First-principles data

Crystal	Method	Result
TlI(001)/SiGe(110) interface	r2SCAN+rVV10 with HSE06 band edges	valence offset (film less substrate) -1.36 eV
In₄Se₃(010)/cubic CdS(100) interface	r2SCAN+rVV10 with HSE06 band edges	valence offset (film less substrate) 1.97 eV; conduction offset (film less substrate) 0.48 eV